DFT results

- ordered PbS₀.₈Te₀.₂ (space group R3̄m, No. 166), +2% biaxial strain in the (11-20) plane, other dimensions held: PBE0 computed band gap Eg 1.50 eV
- Au₄CuSn₃ (space group Pmm2, No. 25): HSE06 ΔHf -0.05 eV/atom
- Mg2CdZnS4 (space group Cm): r2SCAN directionally averaged hole effective mass (harmonic mean) 0.619 m_e
- ordered ZnSe₀.₇₅Te₀.₂₅ (space group P3m1, No. 156): revPBE0 computed Eg (direct) 2.262 eV
- Ir₄Sb₄TeSe₃ (space group R3, No. 146): PET-OMAD-S (machine-learned potential) (remark: without LO-TO splitting) top zone-centre optical mode 230 cm^-1
- WCoGe (space group P63mc): SOGGA11 ΔHf -0.02 eV/atom
- LiAlTe2 (space group I-42d): r2SCAN (remark: without LO-TO splitting) top zone-centre optical mode 338 cm^-1
- YInNb2O8 (space group P2): PBEsol total (electronic + ionic) dielectric constant 25.3
- SrB₂PtO₆ (space group R3̄, No. 148), at 6 GPa: HSE06 computed Eg (direct) 4.340 eV
- NiSi (space group P4/nmm): LDA lowest ω_opt(Γ) (< 0 if imaginary) 192.4 cm^-1
- VGe₂ (vanadium digermanide) (space group I4/mmm, No. 139): r2SCAN ΔHf -0.09 eV/atom
- Pd2AuCu (space group P4/mmm): LDA V/N 14.0 A^3/atom
- In₂Ga₄As₃NSb₂ (space group P1, No. 1): HSE12 computed band gap Eg 0.16 eV
- NiGeF₆ (space group R3̄, No. 148): r2SCAN V/N 11.4 A^3/atom
- LaScCu₂ (space group Fm3̄m, No. 225): TPSS V/N 20.7 A^3/atom
- Pt₄AlGa₃Ge₄ (space group P4̄3m, No. 215), -2% uniaxial strain along [001]: CHGNet 0.3.0 (machine-learned potential) E(ε) − E(0) -0.219 meV/atom, stress along the uniaxial loading direction (positive for tension) 0.265 GPa